DFT results

With MACE-MPA-0 (machine-learned potential), we obtain for Co6TaGeSi in P-6, #174 a bulk modulus of 202 GPa.
Calculations on HfAs in Fm-3m with PBE yield a bulk modulus of 127 GPa.